r2SCAN meta-GGA gives BaMgAg2In (space group I-4m2) a mean Bader effective charge Q<sub>B</sub> of Ba of 1.26 e, a mean Bader effective charge Q<sub>B</sub> of Mg of 1.33 e, a mean Bader effective charge Q<sub>B</sub> of Ag of -1.12 e and a mean Bader effective charge Q<sub>B</sub> of In of -0.35 e.
r2SCAN+rVV10 gives BiSb<sub>2</sub>As (space group R3m) a mean Bader effective charge Q<sub>B</sub> of Bi of 0.11 e, a mean Bader effective charge Q<sub>B</sub> of Sb of 0.11 e and a mean Bader effective charge Q<sub>B</sub> of As of -0.33 e.
r2SCAN meta-GGA predicts that Cu<sub>3</sub>TeS<sub>2</sub> (space group C2/m) has a mean Bader effective charge Q<sub>B</sub> of Cu of 0.48 e, a mean Bader effective charge Q<sub>B</sub> of Te of 0.08 e and a mean Bader effective charge Q<sub>B</sub> of S of -0.75 e.
r2SCAN meta-GGA predicts that Rh<sub>3</sub>BiTe<sub>5</sub> (space group P2/m) has a mean Bader effective charge Q<sub>B</sub> of Bi of 0.48 e, a mean Bader effective charge Q<sub>B</sub> of Rh of -0.26 e and a mean Bader effective charge Q<sub>B</sub> of Te of 0.06 e.
r2SCAN meta-GGA predicts that Zr<sub>4</sub>CaS<sub>8</sub> (space group C2/m) has a mean Bader effective charge Q<sub>B</sub> of Ca of 1.55 e, a mean Bader effective charge Q<sub>B</sub> of Zr of 2.07 e and a mean Bader effective charge Q<sub>B</sub> of S of -1.23 e.
r2SCAN+U predicts that CuSe2O5 (space group P21/c) has a mean Bader effective charge Q<sub>B</sub> of Cu of 1.30 e, a mean Bader effective charge Q<sub>B</sub> of Se of 2.09 e and a mean Bader effective charge Q<sub>B</sub> of O of -1.09 e.
r2SCAN meta-GGA predicts that CuLaO<sub>3</sub> (space group P4/mbm) has a mean Bader effective charge Q<sub>B</sub> of La of 2.18 e, a mean Bader effective charge Q<sub>B</sub> of Cu of 1.41 e and a mean Bader effective charge Q<sub>B</sub> of O of -1.20 e.
r2SCAN meta-GGA gives CoLa<sub>2</sub> (space group P-1) a mean Bader effective charge Q<sub>B</sub> of La of 0.65 e and a mean Bader effective charge Q<sub>B</sub> of Co of -1.30 e.
r2SCAN meta-GGA gives HfTiInC (space group P-3m1) a mean Bader effective charge Q<sub>B</sub> of Hf of 1.58 e, a mean Bader effective charge Q<sub>B</sub> of Ti of 1.49 e, a mean Bader effective charge Q<sub>B</sub> of In of -0.86 e and a mean Bader effective charge Q<sub>B</sub> of C of -2.21 e.
r2SCAN meta-GGA predicts that Mg2Ni3IrSi4 (space group P-4m2) has a mean Bader effective charge Q<sub>B</sub> of Mg of 1.66 e, a mean Bader effective charge Q<sub>B</sub> of Ni of -0.86 e, a mean Bader effective charge Q<sub>B</sub> of Ir of -2.11 e and a mean Bader effective charge Q<sub>B</sub> of Si of 0.35 e.
r2SCAN meta-GGA predicts that Pd<sub>4</sub>Mg<sub>2</sub>Sc<sub>3</sub> (space group P-3m1) has a mean Bader effective charge Q<sub>B</sub> of Sc of 1.48 e, a mean Bader effective charge Q<sub>B</sub> of Mg of 1.52 e and a mean Bader effective charge Q<sub>B</sub> of Pd of -1.87 e.
r2SCAN meta-GGA gives Ti2CP (space group P63/mmc) a mean Bader effective charge Q<sub>B</sub> of Ti of 1.65 e, a mean Bader effective charge Q<sub>B</sub> of C of -1.95 e and a mean Bader effective charge Q<sub>B</sub> of P of -1.34 e.
r2SCAN+rVV10 gives Ba3CdU2S9 (space group P-3m1) a mean Bader effective charge Q<sub>B</sub> of Ba of 1.60 e, a mean Bader effective charge Q<sub>B</sub> of Cd of 1.04 e, a mean Bader effective charge Q<sub>B</sub> of U of 2.13 e and a mean Bader effective charge Q<sub>B</sub> of S of -1.12 e.
r2SCAN+U gives RhNiMgO<sub>4</sub> (space group Imma) a mean Bader effective charge Q<sub>B</sub> of Mg of 1.75 e, a mean Bader effective charge Q<sub>B</sub> of Ni of 1.36 e, a mean Bader effective charge Q<sub>B</sub> of Rh of 1.57 e and a mean Bader effective charge Q<sub>B</sub> of O of -1.17 e.
r2SCAN meta-GGA gives Pt<sub>2</sub>La<sub>5</sub>Sb (space group I4/mcm) a mean Bader effective charge Q<sub>B</sub> of La of 1.21 e, a mean Bader effective charge Q<sub>B</sub> of Pt of -2.11 e and a mean Bader effective charge Q<sub>B</sub> of Sb of -1.85 e.
r2SCAN+U gives WCrCoO<sub>6</sub> (space group P4<sub>2</sub>nm) a mean Bader effective charge Q<sub>B</sub> of Co of 1.62 e, a mean Bader effective charge Q<sub>B</sub> of Cr of 1.93 e, a mean Bader effective charge Q<sub>B</sub> of W of 3.23 e and a mean Bader effective charge Q<sub>B</sub> of O of -1.13 e.
r2SCAN meta-GGA predicts that PbPd<sub>2</sub>Tm<sub>2</sub> (space group P4/mbm) has a mean Bader effective charge Q<sub>B</sub> of Tm of 1.61 e, a mean Bader effective charge Q<sub>B</sub> of Pd of -1.30 e and a mean Bader effective charge Q<sub>B</sub> of Pb of -0.63 e.
r2SCAN meta-GGA gives SnAl<sub>3</sub>Zn<sub>4</sub>La<sub>2</sub> (space group P-4m2) a mean Bader effective charge Q<sub>B</sub> of La of 1.42 e, a mean Bader effective charge Q<sub>B</sub> of Zn of -1.00 e, a mean Bader effective charge Q<sub>B</sub> of Al of 0.58 e and a mean Bader effective charge Q<sub>B</sub> of Sn of -0.58 e.
r2SCAN meta-GGA gives ZnCu<sub>5</sub> (space group P-62m) a mean Bader effective charge Q<sub>B</sub> of Cu of -0.05 e and a mean Bader effective charge Q<sub>B</sub> of Zn of 0.24 e.
r2SCAN+rVV10 gives Cs2SrGeBr6 (space group Fm-3m) a mean Bader effective charge Q<sub>B</sub> of Cs of 0.88 e, a mean Bader effective charge Q<sub>B</sub> of Sr of 1.55 e, a mean Bader effective charge Q<sub>B</sub> of Ge of 1.06 e and a mean Bader effective charge Q<sub>B</sub> of Br of -0.73 e.
r2SCAN meta-GGA gives Al<sub>3</sub>Rh<sub>2</sub>Sr (space group Cmcm) a mean Bader effective charge Q<sub>B</sub> of Sr of 1.34 e, a mean Bader effective charge Q<sub>B</sub> of Rh of -2.72 e and a mean Bader effective charge Q<sub>B</sub> of Al of 1.37 e.
r2SCAN+rVV10 gives SrIn2SnBr6 (space group R3) a mean Bader effective charge Q<sub>B</sub> of Sr of 1.59 e, a mean Bader effective charge Q<sub>B</sub> of In of 0.74 e, a mean Bader effective charge Q<sub>B</sub> of Sn of 1.23 e and a mean Bader effective charge Q<sub>B</sub> of Br of -0.72 e.
r2SCAN meta-GGA gives Cu<sub>5</sub>Ba<sub>2</sub>Si<sub>4</sub> (space group C2/m) a mean Bader effective charge Q<sub>B</sub> of Ba of 1.24 e, a mean Bader effective charge Q<sub>B</sub> of Cu of -0.29 e and a mean Bader effective charge Q<sub>B</sub> of Si of -0.26 e.
r2SCAN meta-GGA gives Rh<sub>2</sub>Ni<sub>2</sub>Ti<sub>3</sub> (space group C2/m) a mean Bader effective charge Q<sub>B</sub> of Ti of 1.38 e, a mean Bader effective charge Q<sub>B</sub> of Ni of -0.77 e and a mean Bader effective charge Q<sub>B</sub> of Rh of -1.29 e.
r2SCAN+rVV10 gives Rb6MgBr8 (space group Fm-3m) a mean Bader effective charge Q<sub>B</sub> of Rb of 0.84 e, a mean Bader effective charge Q<sub>B</sub> of Mg of 1.72 e and a mean Bader effective charge Q<sub>B</sub> of Br of -0.85 e.
r2SCAN meta-GGA gives NbLiO<sub>3</sub> (space group C2/c) a mean Bader effective charge Q<sub>B</sub> of Li of 0.91 e, a mean Bader effective charge Q<sub>B</sub> of Nb of 2.83 e and a mean Bader effective charge Q<sub>B</sub> of O of -1.25 e.
r2SCAN meta-GGA gives ZnPt<sub>6</sub>La<sub>2</sub>B (space group R-3m) a mean Bader effective charge Q<sub>B</sub> of La of 1.69 e, a mean Bader effective charge Q<sub>B</sub> of Pt of -0.69 e, a mean Bader effective charge Q<sub>B</sub> of Zn of 0.41 e and a mean Bader effective charge Q<sub>B</sub> of B of 0.35 e.
r2SCAN+rVV10 predicts that Bi<sub>4</sub>Sn<sub>3</sub> (space group P-43m) has a mean Bader effective charge Q<sub>B</sub> of Sn of 0.14 e and a mean Bader effective charge Q<sub>B</sub> of Bi of -0.11 e.
r2SCAN meta-GGA predicts that Co<sub>4</sub>Er<sub>5</sub>Si<sub>14</sub> (space group P2<sub>1</sub>/c) has a mean Bader effective charge Q<sub>B</sub> of Er of 1.55 e, a mean Bader effective charge Q<sub>B</sub> of Co of -0.67 e and a mean Bader effective charge Q<sub>B</sub> of Si of -0.36 e.
r2SCAN meta-GGA gives AlSc<sub>5</sub> (space group P4/mmm) a mean Bader effective charge Q<sub>B</sub> of Al of -1.71 e.
r2SCAN+rVV10 gives C20H11ClN2O3 (space group P-1) a mean Bader effective charge Q<sub>B</sub> of C of 0.23 e, a mean Bader effective charge Q<sub>B</sub> of H of 0.16 e, a mean Bader effective charge Q<sub>B</sub> of O of -1.16 e, a mean Bader effective charge Q<sub>B</sub> of N of -1.32 e and a mean Bader effective charge Q<sub>B</sub> of Cl of -0.28 e.
r2SCAN meta-GGA gives GdCdGa (space group P-62m) a mean Bader effective charge Q<sub>B</sub> of Gd of 1.42 e, a mean Bader effective charge Q<sub>B</sub> of Cd of -0.37 e and a mean Bader effective charge Q<sub>B</sub> of Ga of -1.05 e.